The aluminum–titanium complex (Al_Si–Ti_Hf) in hafnon (HfSiO₄) (charge +1, spin 1, about C1 symmetry, nucleus: O with 1 Al at 1.76 Å, 1 Ti at 1.95 Å and 1 Hf at 2.81 Å, 2.89 Å from the atom with the most spin) was studied in DD-PBE0 on HSE06 geometries, where its isotropic ¹⁷O hyperfine coupling a equals -31.8 MHz, its axial ¹⁷O hyperfine coupling b (A∥ = a + 2b) equals -49.4 MHz, its quadrupole coupling eQVzz/h of ¹⁷O equals -10.8 MHz and its net spin on the atom (in its Voronoi cell) equals 0.654 electrons.

Within PBEsol on HSE06 geometries, Mg on In's site next to Zn on In's site in bixbyite In2O3 (space group Ia-3) (charge -1, spin 1/2, on the In site with 6 O at a mean 2.18 Å and the In site with 6 O at a mean 2.19 Å, about C1 symmetry, nucleus: O with 1 Zn at 2.10 Å, 1 Mg at 2.12 Å and 2 In at 2.14 to 2.20 Å, 2.87 Å from the atom with the most spin) (remark: this charge is never the stable one) is found to have an isotropic ¹⁷O hyperfine coupling a of -2.60 MHz, an axial ¹⁷O hyperfine coupling b (A∥ = a + 2b) of -9.93 MHz, a quadrupole coupling eQVzz/h of ¹⁷O of -2.60 MHz and a net spin on the atom (in its Voronoi cell) of 0.063 electrons.

The gallium–nitrogen complex (Ga_Zr–N_O) in m-ZrO₂ (charge -1, spin 1/2, on the O site with 3 Zr at a mean 2.09 Å, about C1 symmetry, nucleus: O with 4 Zr at 2.13 to 2.30 Å, 3.06 Å from the atom with the most spin) was studied in DD-PBE0 on HSE06 geometries (remark: this charge is never the stable one), where its isotropic ¹⁷O hyperfine coupling a equals -4.28 MHz, its axial ¹⁷O hyperfine coupling b (A∥ = a + 2b) equals -2.02 MHz, its quadrupole coupling eQVzz/h of ¹⁷O equals -0.70 MHz and its net spin on the atom (in its Voronoi cell) equals 0.012 electrons.

The sulfur–copper complex (S_O–Cuᵢ) in alpha-quartz SiO₂ (space group P3₂21) (charge 0, spin 1/2, about C1 symmetry, nucleus: O with 2 Si at 1.61 to 1.66 Å, 2.86 Å from the atom with the most spin) was studied in PBEsol on HSE06 geometries (remark: this charge is never the stable one), where its isotropic ¹⁷O hyperfine coupling a equals -59.0 MHz, its axial ¹⁷O hyperfine coupling b (A∥ = a + 2b) equals -16.3 MHz, its quadrupole coupling eQVzz/h of ¹⁷O equals -4.04 MHz and its net spin on the atom (in its Voronoi cell) equals 0.106 electrons.

Within PBEsol on HSE06 geometries, molybdenum incorporated on the germanium sublattice in rutile GeO₂ (space group P4₂/mnm) (charge 0, spin 1, about D2h symmetry, nucleus: O with 3 Ge at 1.88 to 1.91 Å, 3.93 Å from the atom with the most spin, mean of 8 alike) is found to have an isotropic ¹⁷O hyperfine coupling a of -1.49 MHz, an axial ¹⁷O hyperfine coupling b (A∥ = a + 2b) of -0.24 MHz, a quadrupole coupling eQVzz/h of ¹⁷O of 7.77 MHz and a net spin on the atom (in its Voronoi cell) of 0.002 electrons.

A vacancy of O next to a vacancy of O in ZrSiO4 (space group I41/amd) (charge -1, spin 1/2, about C2 symmetry, nucleus: O with 1 Si at 1.62 Å and 2 Zr at 2.12 to 2.32 Å, 2.32 Å from the atom with the most spin, mean of 2 alike) was studied in HSE06 hybrid DFT (remark: this charge is never the stable one), where its isotropic ¹⁷O hyperfine coupling a equals -1.62 MHz, its axial ¹⁷O hyperfine coupling b (A∥ = a + 2b) equals -1.39 MHz, its quadrupole coupling eQVzz/h of ¹⁷O equals -2.89 MHz, its field-gradient asymmetry η equals 0.70, its net spin on the atom (in its Voronoi cell) equals 0.017 electrons and its net p spin on the atom (in its PAW sphere) equals 0.003 electrons.

Within r2SCAN on HSE06 geometries, Ba on Hf's site next to Ti on Hf's site in monoclinic HfO2 (space group P21/c) (charge -3, spin 1/2, about C1 symmetry, nucleus: O with 3 Hf at 2.00 to 2.18 Å, 2.96 Å from the atom with the most spin) (remark: in a test radical the isotropic part was over 25% off the all-electron value) is found to have an isotropic ¹⁷O hyperfine coupling a of -5.99 MHz and an axial ¹⁷O hyperfine coupling b (A∥ = a + 2b) of -1.34 MHz.

Mn on Sn's site in rutile SnO2 (space group P42/mnm) (charge 0, spin 3/2, about D2h symmetry, nucleus: O with 3 Sn at 2.05 to 2.07 Å, 3.8 Å from the atom with the most spin, mean of 4 alike) was studied in HSE06 hybrid DFT, where its isotropic ¹⁷O hyperfine coupling a equals -1.24 MHz, its axial ¹⁷O hyperfine coupling b (A∥ = a + 2b) equals -0.29 MHz, its quadrupole coupling eQVzz/h of ¹⁷O equals 6.57 MHz, its field-gradient asymmetry η equals 0.14, its net spin on the atom (in its Voronoi cell) equals 0.004 electrons and its net p spin on the atom (in its PAW sphere) equals 0.003 electrons.